DFT (PBEsol) gives tetragonal titanium gallium carbide Ti₈GaC₄ in I4/m, no. 87 a formation energy of -0.7 eV per atom.